## Y4Si2O7S3 (I4_1/amd, tetragonal)
DFT-r2SCAN results
remark: has imaginary modes
maximum imaginary frequency in the phonon spectrum (given as negative): -24 1/cm
highest phonon frequency ω_max: 1061 1/cm
maximum longitudinal phonon frequency at the Gamma point: 1061 1/cm

## Fe2BaSe4 (I4/m, tetragonal)
DFT-r2SCAN results
remark: has imaginary modes
maximum imaginary frequency in the phonon spectrum (given as negative): -26 1/cm
highest phonon frequency ω_max: 311 1/cm

## W3O6(P2O7) (P21/m)
r2SCAN+U results
remark: has imaginary modes
maximum imaginary frequency in the phonon spectrum (given as negative): -55 1/cm

## Cu2BaTe2 (I4/mmm, tetragonal)
r2SCAN+rVV10 results
remark: has imaginary modes
maximum imaginary frequency in the phonon spectrum (given as negative): -30 1/cm
highest phonon frequency ω_max: 154 1/cm
maximum longitudinal phonon frequency at the Gamma point: 150 1/cm

## ZrBi3Ag3S8 (R-3m, rhombohedral)
DFT-r2SCAN results
remark: has imaginary modes
maximum imaginary frequency in the phonon spectrum (given as negative): -11 1/cm
highest phonon frequency ω_max: 295 1/cm

## norsethite barium magnesium carbonate (R-3m, rhombohedral)
DFT-r2SCAN results
remark: has imaginary modes
maximum imaginary frequency in the phonon spectrum (given as negative): -69 1/cm
highest phonon frequency ω_max: 1582 1/cm
maximum longitudinal phonon frequency at the Gamma point: 1582 1/cm

## MnGeF4 (Pmn2_1, orthorhombic)
r2SCAN+U results
remark: has imaginary modes
maximum imaginary frequency in the phonon spectrum (given as negative): -46 1/cm
highest phonon frequency ω_max: 579 1/cm
maximum longitudinal phonon frequency at the Gamma point: 577 1/cm

## MoTiBa3O8 (R3m, rhombohedral)
DFT-r2SCAN results
remark: has imaginary modes
maximum imaginary frequency in the phonon spectrum (given as negative): -90 1/cm
highest phonon frequency ω_max: 941 1/cm
maximum longitudinal phonon frequency at the Gamma point: 941 1/cm

## NbLi2O3 (Immm, orthorhombic)
DFT-r2SCAN results
remark: has imaginary modes
maximum imaginary frequency in the phonon spectrum (given as negative): -292 1/cm

## cubic double perovskite GaSr2SbO6
DFT-r2SCAN results
remark: has imaginary modes
maximum imaginary frequency in the phonon spectrum (given as negative): -121 1/cm
highest phonon frequency ω_max: 816 1/cm

## CoCa2SrF8 (P2/m, monoclinic)
r2SCAN+U results
remark: has imaginary modes
maximum imaginary frequency in the phonon spectrum (given as negative): -97 1/cm
highest phonon frequency ω_max: 455 1/cm
maximum longitudinal phonon frequency at the Gamma point: 453 1/cm

## MoLa2O6 (I-42m, tetragonal)
DFT-r2SCAN results
remark: has imaginary modes
maximum imaginary frequency in the phonon spectrum (given as negative): -93 1/cm
highest phonon frequency ω_max: 967 1/cm
maximum longitudinal phonon frequency at the Gamma point: 967 1/cm